Calculated properties

We ran r2SCAN+rVV10 on YPd$_{3}$ (100) (Pm$\bar{3}$m)/calcium hydride iodide (001) (P4/nmm) and found that its shortest interatomic distance across the interface is 2.84 angstrom and its interface dipole Δ is 0.921 eV.
When Hf$_{3}$Al$_{3}$C$_{5}$ (0001) (P6$_{3}$/mmc)/cadmium sulfide (10$\bar{1}$0) (P6$_{3}$mc) is calculated with r2SCAN+rVV10, the shortest interatomic distance across the interface is 2.30 angstrom and the interface dipole Δ is -1.18 eV.